NaLiTaNbO6 [R3, rhombohedral] / DFT-LDA (remark: doubtful: it includes the strain energy of another functional's geometry) / mixing energy relative to NaLiNb2O6 and NaLiTa2O6 in the R3 structure 0.814 meV atom⁻¹